Q: What does DFT-r2SCAN give for the 197Au Mössbauer parameters of Ag₄Au₄Ga (space group I4/mmm, No. 139)?
A: The ΔE_Q(Au) is -0.33 mm/s, the Au-site V_zz is -2.90 ×10²¹ V/m² and the quadrupole asymmetry parameter for gold is 0.66.

Task: estimate the DFT-r2SCAN result for the 193Ir Mössbauer parameters of Li₂IrSi₃ (space group P6₃/mmc, No. 194).
Answer: ΔE_Q(Ir) -2.17 mm/s, Ir-site V_zz -14.1 ×10²¹ V/m² and quadrupole asymmetry parameter for iridium 0.00